First-principles data

crystal  symmetry  theory  result
MoZnCaO5  C2/m  r2SCANh  calculated smallest direct band-gap energy E_g,dir 3.94 eV; calculated band gap with SOC 3.85 eV; D_calc 3.48 g/cm^3; signed distance to the hull of all other phases (positive above) 143 meV atom⁻¹
aluminum fluoride oxide  Pnma  DFT-r2SCAN  mean atomic volume 10.3 A^3/atom